According to Stillinger-Weber (force field), Hg2Zn3S5 (R3m) (-2% uniaxial strain along [1-100]) has a strain energy of 2.290 meV/atom and an axial stress under uniaxial loading (tensile positive) of -1.615 GPa.
At the SevenNet-0 (machine-learned potential) level, rhombohedral Ga2NAs (R3m) (+1.6% isotropic strain within the (0001) plane) shows a strain energy of 3.747 meV/atom and a direction-averaged in-plane stress σip (positive for tension) of 2.110 GPa.
According to BEEF-vdW, monoclinic Ge6Se5Te (C2/m) (uniaxially strained by +0.5% along [010]) has a strain energy of 0.112 meV/atom and an axial stress under uniaxial loading (tensile positive) of 0.328 GPa.
At the PBEsol level, rhombohedral GaAl4N2P3 (R3m) (ε_biax = +1.6% in the (10-10) plane, all other strains zero) shows a strain energy of 6.377 meV/atom and a direction-averaged in-plane stress σip (positive for tension) of 3.906 GPa.
At the PET-OMAD-S (machine-learned potential) level, Ca2Ta2O7 (Fd-3m) (+2% biaxial strain in the (001) plane, other dimensions held) shows a strain energy of 11.05 meV/atom and a direction-averaged in-plane stress σip (positive for tension) of 6.635 GPa.
According to MACE-MPA-0 (machine-learned potential), LuZnPO (R-3m) (+2.4% uniaxial strain along [0001]) has a strain energy of 4.445 meV/atom and an axial stress under uniaxial loading (tensile positive) of 3.607 GPa.
According to r2SCAN, tetragonal FeTi2Ga2 (P4/mbm) (+1.5% isotropic strain within the (001) plane) (remark: doubtful) has a strain energy of 3.431 meV/atom and a direction-averaged in-plane stress σip (positive for tension) of 2.471 GPa.
According to r2SCAN-L, cubic Ti3AlN (Pm-3m) (uniaxially strained by +2.4% along [001]) has a strain energy of -0.141 meV/atom and an axial stress under uniaxial loading (tensile positive) of 0.746 GPa.
At the r2SCAN+rVV10 level, orthorhombic Mn3AlB4 (Pmmm) (ε_biax = +2% in the (001) plane, all other strains zero) (remark: doubtful) shows a strain energy of 7.758 meV/atom and a direction-averaged in-plane stress σip (positive for tension) of 6.947 GPa.
According to r2SCAN, trigonal Si4GeSn3 (P3m1) (-0.8% isotropic strain within the (0001) plane) has a strain energy of 1.727 meV/atom and a direction-averaged in-plane stress σip (positive for tension) of -1.296 GPa.
According to GFN1-xTB (tight binding), tetragonal NbW7 (P4/mmm) (uniaxially strained by +3.6% along [110]) has a strain energy of 18.33 meV/atom and an axial stress under uniaxial loading (tensile positive) of 9.398 GPa.
At the LDA level, face-centered cubic Au (-1.5% isotropic strain within the (111) plane) (remark: doubtful) shows a strain energy of 4.671 meV/atom.
According to GFN1-xTB (tight binding), monoclinic W2TiS5Te (Cm) (-0.5% isotropic strain within the (001) plane) (remark: doubtful: it relaxed to a cell whose proportions differ from the given one's by over 8%) has a strain energy of 0.383 meV/atom and a direction-averaged in-plane stress σip (positive for tension) of -0.729 GPa.
At the MACE-MPA-0 (machine-learned potential) level, Ca2NiAu3Ga4 (P-4m2) (+3.6% biaxial strain in the (100) plane, other dimensions held) shows a strain energy of 21.96 meV/atom and a direction-averaged in-plane stress σip (positive for tension) of 4.459 GPa.
According to MACE-MPA-0 (machine-learned potential), Ti3Fe2Pd (P4/mmm) (+3% biaxial strain in the (001) plane) has a strain energy of 8.039 meV/atom and a direction-averaged in-plane stress σip (positive for tension) of 3.332 GPa.
At the PET-MAD-S 1.6 (machine-learned potential) level, cubic Hf3N4 (-1.5% isotropic strain within the (110) plane) shows a strain energy of 5.349 meV/atom and a direction-averaged in-plane stress σip (positive for tension) of -5.165 GPa.
According to PET-OMat-S (machine-learned potential), tetragonal Pt6GaGe (I-42m) (+1.6% isotropic strain within the (001) plane) has a strain energy of 3.870 meV/atom and a direction-averaged in-plane stress σip (positive for tension) of 2.086 GPa.
At the GFN1-xTB (tight binding) level, cubic Ru7Co (Fm-3m) (-1.6% isotropic strain within the (001) plane) shows a strain energy of 8.418 meV/atom and a direction-averaged in-plane stress σip (positive for tension) of -6.873 GPa.
At the GFN1-xTB (tight binding) level, 4H hexagonal Ag (uniaxially strained by -1% along [11-20]) shows a strain energy of 0.595 meV/atom and an axial stress under uniaxial loading (tensile positive) of -1.041 GPa.
According to rev-vdW-DF2, monoclinic ZrSn2S4Se2 (Cm) (uniaxially strained by +0.8% along [010]) has a strain energy of 0.474 meV/atom and an axial stress under uniaxial loading (tensile positive) of 0.819 GPa.
According to GFN1-xTB (tight binding), rhombohedral In5GaAlN7 (R3m) (uniaxially strained by -0.5% along [0001]) has a strain energy of 0.125 meV/atom and an axial stress under uniaxial loading (tensile positive) of -0.622 GPa.
According to CHGNet 0.3.0 (machine-learned potential), monoclinic TaNO (C2/m) ([100]–[010] shear strain: +0.75%) has a strain energy of 0.076 meV/atom and a tangential stress of 0.245 GPa.
At the PET-OMat-S+D3(BJ) (machine-learned potential) level, cubic Rb2PdH6 (Fm-3m) (-0.5% isotropic strain within the (001) plane) shows a strain energy of 0.065 meV/atom and a direction-averaged in-plane stress σip (positive for tension) of -0.132 GPa.
According to EAM (force field), tetragonal Ta2Co (I4/mcm) (uniaxial [001] strain of +1.6%, laterally clamped) has a strain energy of 2.357 meV/atom and an axial stress under uniaxial loading (tensile positive) of 2.937 GPa.